DFT results

Crystal & Case & Theory & Remark & Shortest Ag-Al contact [angstrom] & Shortest Ag-Ru contact [angstrom] & Q$_{Bader}$ of solute Ag [e] & Increase in normal expansion over the pure, solute-free grain boundary [angstrom] \\
\hline
Ag_Ru substitution at the Σ3 (112)[1$\bar{1}$0] STGB in CsCl-type RuAl & GB solute coverage = 2.29 atoms nm⁻² & DFT-r2SCAN & the solute's site lies off the boundary plane & 2.66 & 2.97 & -0.99 & 0.06 \\